First-principles data

CaH4O2Br2 (C2/m) by MACE-MPA-0+D3(BJ) (machine-learned potential) -> lowest zone-centre optic mode frequency (negative when imaginary) 27.98 1/cm
scheelite-type BaMoO4 (I41/a) by r²SCAN -> ε$_{∞}$ (isotropic average) 3.377, directionally averaged long-wavelength refractive index 1.837, refractive index difference n$_{e}$ − n$_{o}$ -0.006